Calculated properties

[r2SCAN+rVV10] free-standing (100) film of 7 cation layers cut from body-centred tetragonal (P42/mnm) AlN, pristine surface, indexed using lattice parameters 5.3, 5.3 and 3.1 Å (remark: not checked against measurements): mean d(M–N_3c) at the surface = 1.79 Å, average Bader charge on surface N atoms bonded to 3 cations = -2.35 e, mean d(M–N_4c) at the surface = 1.88 Å, average Bader charge on surface N atoms bonded to 4 cations = -2.42 e
[r2SCAN+rVV10 on rescaled r2SCAN geometries] Cu-Al compound CuAl2 (I4/mcm), one Cl atom captured by the Cu monovacancy, Cl coordinated by 4 Al and 2 Cu, one Al displaced from its own site onto the Cu sublattice, vacancy formation energy included, Cl referenced to Cl2 gas and removed Cu to elemental Cu (remark: not checked against measurements): heat of solution without zero-point correction = 1.54 eV, impurity solution energy after r2SCAN zero-point correction = 1.56 eV
[r2SCAN meta-GGA] amorphous 2:3:1 indium-gallium-zinc oxide, O atom (neighbours Ga at 1.86 Å (which has 4 O), Ga at 1.87 Å (4 O), Ga at 1.88 Å (3 O); 3.61 Å from the defect) at an O vacancy holding one H (charge 0; as H on metal; the missing O was bonded to 1 In, 1 Ga and 1 Zn; nearest metals In at 1.9 Å, Zn at 2.1 Å, Ga at 2.3 Å, In at 3.3 Å and In at 3.4 Å) (remark: a learned potential made the glass; it may ionize in a larger cell; this form is never the stable one in HSE06): s-like net spin within the atom's PAW radius = 0.006 electrons, p-orbital spin population in the atom's PAW sphere = 0.037 electrons
[ωB97M-V/SMD//B3LYP-D4] the second transition state in the aqueous cleavage of the Ge-O bond of Ge(OH)3-OSi(OH)3 (a cluster model of SiGe's oxide) by OH⁻, 3 further explicit waters, etchant at 1 mol/L, associative path; at this point: Ge-O breaks: bond order (Wiberg) of the Ge–O linkage to the departing fragment = 0.16, charge of the central Ge in Knizia's intrinsic atomic orbital scheme = 1.74 e, charge of the departing O atom in the intrinsic atomic orbital basis = -1.06 e
[transition-state theory on r2SCAN+rVV10] clean TiN(100), RuO4 adsorbed, supercell area of 1.16 nm² (remark: not checked against measurements; the adsorbed molecule has a nearly broken bond): Ea(molecular desorption, 250 °C) in the Arrhenius rate law = 8.67 eV, log10 of the prefactor of molecular desorption in s⁻¹ at 250 °C = 17.5, log10(k_des/s⁻¹) for molecular desorption at 150 °C = -85.8, log10(k_des/s⁻¹) for molecular desorption at 250 °C = -66.1, log10(k_des/s⁻¹) for molecular desorption at 350 °C = -52.7, log10(k_des/s⁻¹) for molecular desorption at 450 °C = -43.0
[HSE06 on r2SCAN geometries] amorphous 1:3:2 indium-gallium-zinc oxide, O atom (bonded to 1 In, 1 Ga and 1 Zn; 3.00 Å from the defect) at an O vacancy (charge +2; the missing O was bonded to 1 In, 1 Ga and 1 Zn; nearest metals In at 2.4 Å, Zn at 2.4 Å, Ga at 3.2 Å, Ga at 3.3 Å and In at 3.4 Å) (remark: such values missed their lab check; a learned potential made the glass; includes a lasting rearrangement of the glass): NQCC C_Q for ¹⁷O = 6.43 MHz
[rev-vdW-DF2] subsurface interstitial N under the stepped Mo(321) surface, 1.8 N atoms/nm², most stable site up to 2.15 Å deep: maximum host-atom displacement Δr_max = 0.60 Å, elastic energy of the host crystal = 1.25 eV
[LAK on r2SCAN geometries] amorphous InGaZnO4 (cooled at 270 K/ps), Ga atom (with a share of the trapped electrons; neighbours O at 1.87, 1.91 and 1.91 Å; nearest metal In at 2.88 Å; 1.59 Å from the defect) at an O vacancy (charge 0; the missing O was bonded to 2 In, 1 Ga and 1 Zn; nearest metals Ga at 1.6 Å, In at 1.9 Å, Zn at 2.0 Å, In at 2.3 Å and In at 3.6 Å) (remark: such values missed their lab check; a learned potential made the glass): NQCC C_Q for Ga-71 = 14.8 MHz, asymmetry ηQ of the quadrupole coupling tensor = 0.68
[r2SCAN meta-GGA] zinc-blende GaAs, As vacancy, charge state +1 (remark: a lower structure may have been missed; this charge state may not be the stable one): gallium–vacancy separation for the 2 closest gallium atoms = 2.02 Å, Ga–vacancy separation for the 3rd to 4th closest Ga atoms = 2.85 Å
[HSE06-D3(BJ)//r2SCAN+rVV10] wurtzite-type ZnO(10-10), clean surface, reaction Zn* + WF6(g) → [1 W in Zn's place, with 4 F adsorbed]* + ZnF2(g) at a top Zn atom (originally bonded to 3 O), cell area 1.34 nm² (remark: not checked against measurements): calculated reaction energy of the conversion reaction = -0.78 eV
[r2SCAN on HSE06 geometries] α-quartz SiO2 (P3221), defect pair of a nitrogen-on-oxygen substitution and a tin-on-silicon substitution (N_{O}–Sn_{Si}), charge 0, spin 1/2, about C1 symmetry, nucleus: O with 2 Si at 1.61 to 1.62 Å, 2.65 Å from the atom with the most spin: nuclear quadrupole coupling constant of ¹⁷O = -4.92 MHz, Voronoi spin population of the atom = 0.046 electrons
[transition-state theory on r2SCAN+rVV10] pristine Cu(111), reaction Hf(NMe2)4 → C8H23HfN4* + H* (by C-H scission; Hf(NMe2)4 = tetrakis(dimethylamido)hafnium) at a full inhibitor layer of butyl(dimethylamino)dimethylsilane (bound by SiMe2(nBu)(NMe2) → SiC8H20N* + ½ H2; 1.3 per nm²), less one molecule per cell,, lateral cell area 1.48 nm², under 10 Pa of gas (remark: not checked against measurements; with estimated vibrations): Arrhenius parameter Ea for the rate constant from the adsorbed state at 250 °C = 0.98 eV, log10 of the first-order pre-exponential factor for reaction of the adsorbed species in s⁻¹ at 250 °C = 13.1, log10 of the surface reaction rate constant relative to the adsorbed state, k in s⁻¹, T = 250 °C = 3.7, log10 of the reactive uptake coefficient at 250 °C = -5.4